{"formula": "MgPtO3", "sg": "R3c, rhombohedral", "xc": "vdW-DF-cx", "calculated bandgap energy [eV]": 1.30}
{"formula": "Co2Ni7H", "sg": "P-31m", "xc": "DFT-r2SCAN", "largest local moment [μ_B]": 2.00, "magnetic polarization J [T]": 1.01, "abs((N_↑ − N_↓)/(N_↑ + N_↓)) at EF [%]": 71, "magnetic energy difference ΔE = E_other − EFM (lowest-energy other order) [meV per magnetic atom]": 24.6}
{"formula": "TlCdI2Cl", "sg": "Pmc21, orthorhombic", "xc": "r2SCAN+rVV10", "formation energy from the elements [eV/atom]": -0.89}
{"formula": "Mn7O12", "sg": "P-1, triclinic", "xc": "DFT-r2SCAN", "net spin moment [μB per atom]": 0.00}
{"formula": "La4Fe3O12", "sg": "P-1, triclinic", "xc": "DFT-r2SCAN", "volume [Å^3/atom]": 12.5}
{"formula": "cubic CsPbF3", "sg": "Pm-3m", "xc": "PBE0", "calculated bandgap energy [eV]": 4.60}
{"formula": "VMoF6", "sg": "Fm-3m, cubic", "xc": "DFT-r2SCAN", "net spin moment [μB per atom]": 0.00}
{"formula": "Li2MgMn3O6", "sg": "C2/m, monoclinic", "xc": "DFT-r2SCAN", "formation energy from the elements [eV/atom]": -2.20}
{"formula": "Rb2Os2Mo6O27", "sg": "P-1, triclinic", "xc": "r2SCAN+U", "energy relative to competing phases [meV/atom]": 17}
{"formula": "EuZnIn", "sg": "P63/mmc", "xc": "DFT-r2SCAN", "formation energy from the elements [eV/atom]": -0.47}
{"formula": "GdRe2Si2", "sg": "I4/mmm, tetragonal", "xc": "DFT-r2SCAN", "volume [Å^3/atom]": 17.2}
{"formula": "NaZrSe2", "sg": "R-3m", "xc": "r2SCAN+rVV10", "crystal density [g/cm³]": 5.09, "cohesive energy (E_coh) [eV/atom]": 4.67, "DOS at the Fermi level [per eV per atom]": 0.41}
{"formula": "lutetium oxychloride (LuOCl)", "sg": "R-3m, rhombohedral", "xc": "r2SCAN+rVV10", "crystal density [g/cm³]": 6.88, "energy relative to competing phases [meV/atom]": -110, "cohesive energy (E_coh) [eV/atom]": 6.33}
{"formula": "Li5CrCl8", "sg": "Cmmm, orthorhombic", "xc": "r2SCAN+U", "volume [Å^3/atom]": 19.0}
{"formula": "PrFe2B6", "sg": "Immm", "xc": "DFT-PBE", "formation energy from the elements [eV/atom]": -0.45}
{"formula": "LiMnCrO4", "sg": "Pmc21, orthorhombic", "xc": "r2SCAN+U", "net spin moment [μB per atom]": 0.00}